Calculated properties

## PrMg2Ni9(10-17) in R-3m
r²SCAN results
surface energy: 1.9 J/m2

## TiMoRe2(311) in Fm-3m
r²SCAN+rVV10 results
surface energy: 4.0 J/m2

## Bi6TeO12(14-50) in R-3
r²SCAN results
surface energy: 0.3 J/m2

## Tl7AgTi8W8O40F8(110) in Cm
r²SCAN results
remark: perhaps lowered by a distortion
surface energy: 1.1 J/m2